| formula | symmetry | method | result |
|---|---|---|---|
| monoclinic NiAgF<sub>4</sub> | No. 14 | r2SCAN+U | maximum local magnetic moment 1.71 μ_B; volume magnetization μ<sub>0M</sub> 0.00 T; FM stabilisation energy against the most favourable competing order -44 meV per magnetic atom |
| Ce3B10C4 | Amm2 | DFT (r2SCAN) | mean atomic volume 10.8 Å³/atom |
| hexagonal Al<sub>3</sub>ZrLa<sub>2</sub> | No. 194 | DFT (r2SCAN) | mean atomic volume 24.4 Å³/atom |
| tetragonal BiMgCs | No. 129 | HSEsol | calculated VBM–CBM gap 1.11 eV |